DFT results

- Si0.5Ge0.5(100), with OH on each dimer's Si and H on its Ge, on alternate sides of the row, band of the O-H stretch of OH bonded to Si (4 modes per cell), cell area 1.2 nm²: r2SCAN+rVV10 (remark: one random arrangement of the alloy) harmonic vibrational frequency of the band's lowest mode 3797 cm^-1, harmonic wave number of the uppermost mode in the band 3806 cm^-1
- bare Ir(111), surface Ir atom (bonded to 9 Ir, and to Cl and Al of the adsorbate; 0.1 Å above the adsorbate-free surface's top heavy atom) beside intact adsorbed AlMe2Cl, coverage 0.98 per nm²: r2SCAN on r2SCAN+rVV10 geometries (remark: partly dissociated, with a bond stretched by over 18%) Bader atomic charge q(Ir) in the electronic ground state 0.03 e, q_Bader(Ir) with the core hole (hole charge included) -0.12 e
- Ir-In compound IrIn2 in Fddd, No. 70, structure optimized with r2SCAN, axes chosen so that c > b > a: LAK Sharvin conductance per unit area through the (111) plane 0.553 ×10¹⁵ S/m²
- InGaZnO4 (IGZO) in P2/m, No. 10, Li–vacancy complex (Li_Zn–V_In), cations ordered, In site, first shell of 6 O with mean distance 2.19 Å, m_tot = 1 μB at q = -1 and 2 μB at q = -2, metastable (not lowest-energy) state at q = -1: HSE06 hybrid DFT (remark: may be a broken-symmetry spin state; one charge is never the lowest (negative U); such values missed their lab check) effective phonon energy ħΩ in charge state -1, along the -1/-2 configuration coordinate 26 meV, relaxation energy in charge state -2, from the equilibrium geometry of charge state -1 1.24 eV, S (q = -2, from the q = -1 geometry) 35, effective phonon energy ħΩ in charge state -2, along the -1/-2 configuration coordinate 31 meV, PL band width W(0 K) for electron capture by the -1 state 0.51 eV
- amorphous SiO2 with one OH group to six Si (modelled as Si36O75H6), reaction Si-O + HF → Si-F + H-O of one molecule with one Si-O bond, at one 1.62 Å bond picked as typical, with the attacked Si bonded to 4 O, and the leaving O to 2 Si at an angle of 131° to the bond: r2SCAN+rVV10 (remark: not checked against measurements; the glass is a bond-switching model) pre-reaction complex (PRC) formation energy from the free gas molecule and the empty glass host 0.17 eV
- ZrBr4 adsorbed on hydroxylated α-Al2O3(0001) with 15.3 × 10¹⁴ bridging OH per cm², adsorbed as the whole molecule, 0.73 per square nanometre: r2SCAN+rVV10 d_min(Zr_ads-O_surf) 2.23 angstrom, shortest O-H···Br hydrogen bond length, from surface H to acceptor Br 2.30 angstrom, largest change in Br–Zr bond distance upon adsorption 0.254 angstrom
- one Ni atom on free-standing monolayer GaS with one S vacancy in the upper face, where it lands from above: r2SCAN+rVV10 (remark: this method missed its lab check) height relative to the layer mid-plane (negative below) 2.49 angstrom
- dissociation of adsorbed BH2Br into adsorbed BHBr and H on Mo(110): RPBE//rev-vdW-DF2 (remark: not checked against measurements) energy of reaction with all species adsorbed separately -0.04 eV
- wurtzite Al0.67Sc0.33N with Y on 16.7% of the cation sites, stress-free, one quasi-random Al24Sc16Y8N48 cell, uniform polarization reversal through the layered hexagonal structure: r2SCAN meta-GGA (remark: the same calculation in r2SCAN+rVV10 missed its lab check; real films switch at far lower fields) intrinsic coercive field from max. dE/dP along the path, forward switching 12.2 MV/cm, theoretical intrinsic coercivity from the steepest slope of the polarization-reversal path, backward 12.8 MV/cm
- cubic indium(III) oxide, F interstitial defect (F_i), charge 0, spin 1/2, about C1 symmetry, nucleus: O with 4 In at 2.14 to 2.23 Å, 2.67 Å from the atom with the most spin: HSE06 hybrid DFT smallest-magnitude principal value of the ¹⁷O hyperfine tensor -0.42 MHz, ¹⁷O principal hyperfine coupling constant (middle by magnitude) -0.55 MHz, ¹⁷O principal hyperfine coupling constant (largest in magnitude) -32.8 MHz, core-polarization contribution to the ¹⁷O isotropic hyperfine coupling constant 9.07 MHz
- TiN(100) (clean surface), reaction Ru(EtCp)2 → C14H17Ru* + H* (by C-H scission, on the surface's metal atoms; Ru(EtCp)2 = bis(ethylcyclopentadienyl)ruthenium) at a full inhibitor layer of trimethoxy(propyl)silane (bound by Si(nPr)(OMe)3 → SiC5H13O2* + CH3O*; 1.7 per nm²), cell footprint 1.78 nm², gas pressure set to 10 Pa: transition-state theory on r2SCAN+rVV10 (remark: not checked against measurements; from a constrained structure, not a true saddle; its electronic state is in doubt; other bonds change too; with estimated vibrations) activation energy for reaction out of the adsorbed state from the Arrhenius equation at 250 °C 1.95 eV, log10 of the frequency factor for reaction of the adsorbed molecule in s⁻¹ at 250 °C 13.5, log10 of the forward rate constant from the adsorbed state (s⁻¹) at 250 °C -5.3
- an isolated pair of neutral Ca and Tl atoms, lowest electronic state found, positive if the Tl end is positive: scalar-relativistic r2SCAN dipole moment at R = 2.2 Å -2.80 D, dipole moment at R = 2.4 Å -3.47 D, dipole moment at R = 2.6 Å -4.04 D, dipole moment at R = 2.8 Å -1.55 D
- N on S's site in free-standing monolayer SnS (puckered): HSE06 hybrid DFT (remark: such sites, shapes and spins missed their lab check) total spin magnetisation (q = +1) 0.0 μ_B, d_min(N–Sn) in charge state +1 2.01 angstrom, QB(N) at q = +1 -1.56 e, total spin magnetisation (q = 0) 1 μ_B, d_min(N–Sn) in charge state 0 2.04 angstrom, QB(N) at q = 0 -1.52 e
- amorphous indium gallium oxide with an atomic In:Ga ratio of 1:2, O atom (bonded to 2 In and 1 Ga at 1.81 to 2.06 Å), quenched sample no. 2, free of defects: HSE06 on r2SCAN geometries (remark: such values missed their lab check; a learned potential made the glass) ¹⁷O NMR quadrupolar coupling parameter C_Q 5.44 MHz
- MgO (magnesium oxide), C-on-O substitution (C_O), charge 0, spin 1, about D3d symmetry, nucleus: Mg with 5 O at 2.04 to 2.14 Å and 1 C at 2.18 Å, 2.18 Å from the atom with the most spin, mean of 6 alike: HSE06 hybrid DFT (remark: the isotropic part lacks core polarization) ²⁵Mg Fermi contact term a_iso -4.09 MHz, axial component b of the ²⁵Mg hyperfine tensor (A∥ = A_iso + 2b) -1.02 MHz
- Fd-3m Si_(1−x)C_x with x = 0.463% (2.3×10²⁰ substitutional C atoms per cm³), neutral dopants in a periodic supercell, undoped r2SCAN lattice parameters, without SOC: r2SCAN meta-GGA (remark: not checked against measurements) free carriers per dopant in the host bands 0.00